Computed values

monoclinic CuZnAuF6 (space group C2/c) was studied in r²SCAN, where its first-order pressure coefficient of the electronic gap equals 9.3 meV/GPa, its calculated ∂Eg/∂(ln V) equals -0.52 eV, its calculated direct-gap volume deformation potential aV equals -0.52 eV, its logarithmic derivative of the magnetic moment with respect to volume equals -0.04 and its inverse volume compressibility equals 55.7 GPa.

Within r²SCAN, tetragonal SmAgS2 (space group P43212) (remark: 4f levels left out) is found to have a first-order pressure coefficient of the electronic gap of -119 meV/GPa, a calculated ∂Eg/∂(ln V) of 5.39 eV, a calculated direct-gap volume deformation potential aV of 5.23 eV and an inverse volume compressibility of 45.2 GPa.